Computed values

1. Pt(111) bearing 0.9 terrace Br per nm², etch step *Pt + *Br → PtBr(g) (the Pt is an adatom, and takes Br from the terrace), 1.07 nm² cell: RPBE//r2SCAN+rVV10 (remark: not checked against measurements; another form of the site takes a further ligand with no barrier; its electronic state is in doubt; the saddle may be that of another motion) activation barrier 0.07 eV, reverse barrier (from the adsorbed products) 0.59 eV